DFT results

rock-salt YTe
functional: r2SCAN+SOC
mean density of states in a window of roughly ±0.2 eV centred on EF: 0.559 states/eV per atom
average vF: 8.161 10⁵ m/s

Pd2Ge3 (P63/mmc)
functional: MS0
mean density of states in a window of roughly ±0.2 eV centred on EF: 0.316 states/eV per atom

Ce4PdPtN4 (cerium palladium platinum nitride) (Cmmm, No. 65)
functional: DFT-PBEsol
mean density of states in a window of roughly ±0.2 eV centred on EF: 1.849 states/eV per atom

Mo2GaC (P-6m2)
functional: DFT-HSE06
remark: doubtful: differences from other cells or methods may come from unequal k-meshes, smearings or other settings
mean density of states in a window of roughly ±0.2 eV centred on EF: 0.352 states/eV per atom

TiMnInC (titanium manganese indium carbide) (P6_3mc, No. 186)
functional: DFT-PBEsol
mean density of states in a window of roughly ±0.2 eV centred on EF: 0.577 states/eV per atom
spin polarization near the Fermi level: -24.77 %
polycrystalline shear modulus in the Voigt-Reuss-Hill approximation: 92.00 GPa
Young's modulus (Voigt–Reuss–Hill average): 229.1 GPa
elastic constant C11: 281.3 GPa
elastic constant C12: 90.62 GPa

ordered GaTe0.5S0.5 (P4/mmm, No. 123)
functional: SCAN
mean density of states in a window of roughly ±0.2 eV centred on EF: 0.319 states/eV per atom
average vF: 9.267 10⁵ m/s

Mg3RuPd2Ge3 (magnesium ruthenium palladium germanide) (P-62m, No. 189)
functional: DFT-PBEsol
mean density of states in a window of roughly ±0.2 eV centred on EF: 0.451 states/eV per atom

CaIrO3 (P6322), +1.5% biaxial strain in the (0001) plane
functional: HISS
mean density of states in a window of roughly ±0.2 eV centred on EF: 0.381 states/eV per atom
mean in-plane normal stress in the tension-positive convention: 3.078 GPa

La2Au2CuPt3 (Cm), -1.2% biaxial strain in the (001) plane
functional: DFT-PBEsol
remark: doubtful
mean density of states in a window of roughly ±0.2 eV centred on EF: 0.365 states/eV per atom

Ba2PtIrSb2 (barium platinum iridium antimonide) (P-6m2, No. 187)
functional: DFT (LDA)
mean density of states in a window of roughly ±0.2 eV centred on EF: 0.937 states/eV per atom
polycrystalline shear modulus in the Voigt-Reuss-Hill approximation: 24.56 GPa
Young's modulus (Voigt–Reuss–Hill average): 66.51 GPa
elastic constant C11: 143.2 GPa
elastic constant C12: 109.2 GPa
elastic constant C13: 42.10 GPa

Mg-Cu-Zn-Ga compound Mg4CuZnGa2 (R-3m, No. 166)
functional: DFT-r2SCAN
mean density of states in a window of roughly ±0.2 eV centred on EF: 0.304 states/eV per atom

CsHfBr3 (cesium hafnium bromide) (P6_3/mmc, No. 194)
functional: DFT-HSE06
mean density of states in a window of roughly ±0.2 eV centred on EF: 0.331 states/eV per atom

Mn-Rh-Pt compound MnRh2Pt6 (C2/m, No. 12), on the lattice of MnRh2Ni6
functional: DFT-r2SCAN
mean density of states in a window of roughly ±0.2 eV centred on EF: 0.929 states/eV per atom
spin polarization near the Fermi level: 31.29 %
maximum local spin moment: 3.304 μB

Mn6BGe2 (P-62m, No. 189)
functional: DFT-PBEsol
mean density of states in a window of roughly ±0.2 eV centred on EF: 0.732 states/eV per atom
spin polarization near the Fermi level: 63.59 %
maximum local spin moment: 2.357 μB

Co-Ni-Cu-Al compound CoNiCuAl2 (P3m1, No. 156), at 12 GPa
functional: DFT-r2SCAN
mean density of states in a window of roughly ±0.2 eV centred on EF: 0.503 states/eV per atom

W2SnS6 (tungsten tin sulfide) (P3m1, No. 156), -2% biaxial strain in the (0001) plane
functional: vdW-DF2
mean density of states in a window of roughly ±0.2 eV centred on EF: 0.094 states/eV per atom

Hf-Zn compound Hf3Zn5 (Pmmm, No. 47)
functional: OFR2
mean density of states in a window of roughly ±0.2 eV centred on EF: 0.616 states/eV per atom

Ta5Al2C3 (R-3m)
functional: MS-PBEl
mean density of states in a window of roughly ±0.2 eV centred on EF: 0.187 states/eV per atom

BaBiSeS (R3m, No. 160), on the lattice of CaBiSeS
functional: mBEEF
mean density of states in a window of roughly ±0.2 eV centred on EF: 0.458 states/eV per atom
average vF: 4.767 10⁵ m/s

Ag2IrBr6 (silver iridium bromide) (Fm-3m, No. 225)
functional: AM05
mean density of states in a window of roughly ±0.2 eV centred on EF: 0.687 states/eV per atom

NbWMoSe6 (niobium tungsten molybdenum selenide) (Cm, No. 8)
functional: rev-vdW-DF2
mean density of states in a window of roughly ±0.2 eV centred on EF: 0.417 states/eV per atom

TiZrNiSi3 (Amm2)
functional: DFT-PBEsol
mean density of states in a window of roughly ±0.2 eV centred on EF: 0.571 states/eV per atom

ordered Ta0.5Nb0.5Sn2 (I422, No. 97)
functional: r2SCAN+SOC
mean density of states in a window of roughly ±0.2 eV centred on EF: 0.552 states/eV per atom

In3GaNAs3 (R3m, No. 160), at 4 GPa
functional: DFT-r2SCAN
mean density of states in a window of roughly ±0.2 eV centred on EF: 0.111 states/eV per atom